With DFT (r2SCAN), we obtain for BaSm2CoO5 [Immm] a mean field temperature without 4f moments of 305 K, a Curie Weiss temperature without 4f moments of -299 K, a magnon bandwidth of 55 meV and a fastest magnon speed of 32 km/s.